At the r2SCAN+rVV10 level, a neutral S atom on Sb's site in clean (110)-oriented InSb surface (surface cell area 1.80 nm²) shows a net Bader charge on the S atom in the outermost atomic layer of -0.97 e, a Bader charge of S in the first subsurface layer of -0.99 e, a Bader charge of S in the third atomic layer of -0.97 e, a Bader charge of the S atom in the fourth atomic layer of -0.96 e and a net Bader charge on the S atom in the sixth atomic layer of -0.96 e.
At the r2SCAN+rVV10 level, a neutral S atom on C's site in H-covered diamond(111) (0.88 nm² cell) (remark: a carrier lies partly on the slab's underside; its electronic state is in doubt) shows a Bader charge of the S atom in the fourth atomic layer of 0.59 e and a Bader charge of the S atom (in the eighth atomic layer) of 0.56 e.